Compound  Symmetry  Case  Theory  Remark  Result  experimental value
ScAg2In(100)  Fm-3m, No. 225  -  DFT (r2SCAN)  -  surface energy σ 1.29 J/m²  -
Ca2Al2Ge2Te  P63mc  -  DFT (r2SCAN)  -  average volume per atom 24.5 Å³/atom  -
Co6GeSi  Pmmn, No. 59  -  DFT (r2SCAN)  -  average volume per atom 11.0 Å³/atom  -
NaRh5P3  Pnma, No. 62  He_i  DFT (r2SCAN)  -  binding energy Eb of one inserted He atom -1.92 eV; change in cell volume induced by one extra helium atom 4.4 Å³; net cell magnetic moment change ΔM for one added He atom 0.00 Bohr magnetons  -
Bi2W2O9  Pbcn  put: donor, on: anion, density: saturated, kelvin: 300, level: hse06-edges  py-sc-fermi, on r2SCAN's energies with HSE06's band edges  -  log10 of the electron carrier density n (cm⁻³) at room temperature 5.9; base-10 logarithm of the donor concentration in solid solution (atoms/cm³) 20.6; depth of the electron chemical potential below the bottom of the conduction band at room temperature 0.86 eV  -
Ir4Si3As2Te3  P-1  -  r2SCAN+rVV10  -  enthalpy of formation -0.53 eV per atom  -
TaVO4(11-1)  P2/c, No. 13  -  r2SCAN+rVV10  -  surface energy σ 1.42 J/m²  -
Y18MgMo5O36  P3, No. 143  -  r2SCAN+U  -  calculated energy gap including spin-orbit interaction 1.37 eV  -
LuYCl6  R-3, No. 148  -  DFT (r2SCAN)  -  enthalpy of formation -2.58 eV per atom  -
NiSbO4  Cmmm, No. 65  -  DFT (r2SCAN)  -  magnetization M 0.17 Bohr magnetons per atom  -
Al4Cr10O21  R3  (01-12) surface  DFT (r2SCAN)  may be polar  surface energy σ 2.34 J/m²  -
K3VSe4  Pnma  (001) surface, slab: large  the study of adsorption in HSE06 (starting from r2SCAN+rVV10's structures)  -  H adsorption energy (HSE06) 0.01 eV  -
CoAlB  Cmcm, No. 63  -  DFT (r2SCAN)  -  enthalpy of formation -0.17 eV per atom  -
Nd6ThSe8  Fm-3m, No. 225  -  DFT (r2SCAN)  -  incompressibility 67 GPa  -
HgCd3Te2Se2  Pmn2_1, No. 31  -  r2SCAN+rVV10  -  incompressibility 47 GPa  -
WAs2O7  P1, No. 1  -  r2SCAN+U  -  magnetization M 0.00 Bohr magnetons per atom  -
Gd2Ti2O7 pyrochlore  -  -  hybrid DFT (HSE06)  -  largest local moment 6.83 Bohr magnetons; net magnetization 0.00 T; ferromagnetic stabilization energy relative to the lowest competing magnetic order -2 meV per magnetic atom  ordered moment = 7 μB (pyrochlore, polycrystal, for Gd, 0.8 K, on the ordered three quarters of Gd spins, intermediate phase, 160Gd-enriched, polarised neutron diffraction)
K2Mo3S4  R-3, No. 148  -  DFT (r2SCAN)  -  calculated density 4.01 g cm⁻³; formation energy with respect to competing phases 62 meV per atom; atomization energy per atom 4.33 eV per atom  -
Li2Ca9Sn3O4(010)  Cmmm, No. 65  -  RPBE  -  ΔE_N (RPBE) 0.20 eV  -
Mg2Sc2Sn2O9  P3c1, No. 158  -  hybrid DFT (HSE06)  -  enthalpy of formation -2.65 eV per atom  -
Y6AgBi2  P-62m, No. 189  -  DFT (r2SCAN)  -  incompressibility 58 GPa  -
Ba2CuP2  C2/m, No. 12  -  vdW-DF-cx  -  magnetization M 0.00 Bohr magnetons per atom  -
ScHfCN  P4/nmm, No. 129  -  DFT (r2SCAN)  -  magnetization M 0.00 Bohr magnetons per atom  -
K3Cu(CN)4  R3c  (10-10) surface  r2SCAN+rVV10  -  surface energy σ 0.37 J/m²  -
Nb7PdSe  P4/nmm, No. 129  -  rev-vdW-DF2  -  average volume per atom 17.9 Å³/atom  -
NaZn2AlO4  Pmn21  -  hybrid DFT (HSE06)  -  average volume per atom 12.0 Å³/atom  -
Mg2Ir5ZnB2  P4/mbm  -  DFT (r2SCAN)  -  enthalpy of formation -0.51 eV per atom  -
RaHgTe2  I4/mcm, No. 140  V_Hg^{0}  r2SCAN+rVV10  -  net magnetic moment of the vacancy supercell relative to the pristine supercell 1.78 Bohr magnetons  -
TmCu3I3Cl3  P-31m  -  DFT (r2SCAN)  -  enthalpy of formation -1.17 eV per atom  -
β-PbO2(110)  -  -  DFT (r2SCAN)  -  molecular H2 adsorption energy (DFT, r2SCAN) -0.10 eV  -
Tl2S  Fd-3m, No. 227  -  r2SCAN+rVV10  -  calculated density 8.12 g cm⁻³; formation energy with respect to competing phases 13 meV per atom; atomization energy per atom 3.00 eV per atom  Tl2S (R-3): density = 8 g/cm³ (specific gravity), cohesive energy = 2.52 eV per atom (heats of formation)
Cs2RbIn2AlSe6  C2  -  r2SCAN+rVV10  -  magnetization M 0.00 Bohr magnetons per atom  -